Computed values

r2SCAN run on AlTlLi2Se4 [I-4] finished: a = 5.947 Å, unit-cell parameter c = 11.41 Å
r2SCAN run on Zn4Zr3Se [I4/mcm] finished: a = 7.382 Å, unit-cell parameter c = 10.31 Å